Simulation summary

CaAs2O6 (space group P-31m) by DD-r²SCANH with spin-orbit coupling => minimum direct energy gap less the fundamental gap with the dielectric-dependent hybrid DD-r²SCANH 0.29 eV
Rb3Cu3P2 (space group R-3m) by DD-r²SCANH with spin-orbit coupling => minimum direct energy gap less the fundamental gap with the dielectric-dependent hybrid DD-r²SCANH 0.00 eV